DFT results

r2SCAN run on Ca2Cd2As3 (space group C2/m) finished: conduction-band effective mass = 0.22 m₀
r2SCAN run on Bi3O2(PO4)2 (space group P-1) finished: conduction-band effective mass = 6.60 m₀
r²SCAN+rVV10 run on cubic perovskite RbPbCl3 (space group Pm-3m) finished: conduction-band effective mass = 0.33 m₀
r²SCAN+rVV10 run on CsCeHgBr6 (space group P312) finished: conduction-band effective mass = 1.10 m₀
r²SCAN+rVV10 run on C28H18N6 (space group P-1) finished: conduction-band effective mass = 1.20 m₀
r2SCAN run on Mg2InIrO6 (space group R3) finished: conduction-band effective mass = 4.20 m₀
r2SCAN run on BaPoO3 (space group P21/m) finished: conduction-band effective mass = 1.20 m₀
r²SCAN+rVV10 run on FrCl4F (space group C2/m) finished: conduction-band effective mass = 0.70 m₀